Simulation summary

monoclinic Na2MnSO4F2 (space group P2_1/m, monoclinic)
functional: the learned potential PET-OMATPES, at its own relaxed structure and not DFT's
volume V after geometry optimisation with a machine-learned force field: 12.36 Å³ per atom
MLFF-predicted E_form after MLFF relaxation: -2.243 eV per atom
MLIP energy above competing phases (MLIP-relaxed structures): 21 meV/atom

BeTi2N3 (space group R3m)
functional: the learned potential PET-MAD, at its own relaxed structure and not DFT's
volume V after geometry optimisation with a machine-learned force field: 9.11 Å³ per atom
MLFF-predicted E_form after MLFF relaxation: -1.599 eV per atom
MLIP energy above competing phases (MLIP-relaxed structures): 49 meV/atom